Calculated properties

According to r²SCAN, an O atom (bonded to 1 In and 2 Ga; 3.60 Å from the defect) at interstitial H (charge -1; as a hydroxyl; nearest metals Ga at 2.3 Å, Ga at 2.5 Å, In at 2.5 Å, Ga at 2.9 Å and In at 3.0 Å) in non-crystalline In-Ga oxide of metal composition In:Ga = 1:2 (remark: not checked against measurements; a learned potential made the glass; metals trap two of the electrons, and in HSE06 such forms are almost never as stable as charge +1; includes a lasting rearrangement of the glass; without the cell's charged background, about 0.2 eV higher per unit of positive charge; with the core hole its sign may differ) has an initial-state O 1s binding-energy shift (relative to its element's mean in the defect-free film) of 0.22 eV and an initial-state O 1s binding-energy shift (relative to the same atom without the defect) of -0.10 eV.
At the r²SCAN on HSE06 geometries level, a La–Zr defect pair (La(Al)–Zr(Al)) in alpha-Al2O3 (charge 0, spin 1/2, about C3 symmetry, nucleus: La with 9 O at 2.15 to 2.95 Å, part of the defect, 3.04 Å from the atom with the most spin) (remark: hardly checked against measurements for such a metal; the isotropic part lacks core polarization) shows an isotropic ¹³⁹La hyperfine coupling a of 18.5 MHz and an axial ¹³⁹La hyperfine coupling b (A∥ = a + 2b) of 4.58 MHz.
At the r²SCAN with semicore states level, an O atom (bonded to 3 Ga at 1.79 to 1.93 Å) in amorphous Ga2O3 (defect-free, quenched sample 7) (remark: such values missed their lab check; a learned potential made the glass; the sign means little, as η is near 1) shows a quadrupole coupling C_Q of ¹⁷O of -4.62 MHz.
According to optB88-vdW//rev-vdW-DF2, the dissociation of adsorbed H2O to adsorbed OH and H on Ir(111) with 3.1 preadsorbed acetylacetonate ligands per nm² (1.61 nm² cell, acac: acetylacetonate) (remark: the same calculation in rev-vdW-DF2 missed its lab check on clean surfaces' barriers; the layer rearranges into a lower form than its reference; the layer has a lower arrangement that the search missed; the barrier may be too high, as the path starts above the reactants' lowest state; counts from the reactant's rearranged layer; the top may be too high, as its layer is in a higher form than the reactant's; the search may have missed a lower arrangement of the layer) has an activation barrier from the adsorbed reactant of 0.96 eV.